Q: What does r2SCAN + Kubo-Greenwood on PBEsol geometries give for randomly placed Si atoms on Co sites in Co [P63/mmc] (12.0 per 100 lattice sites, begun with parallel moments, atoms at rest, averaged over directions) (remark: not checked against measurements; this functional tends to overestimate metals' moments)?
A: The residual resistivity of one spin channel alone (spin parallel to the starting moments) is 68 μΩ cm and the residual resistivity of one spin channel alone (spin antiparallel to the starting moments) is 280 μΩ cm.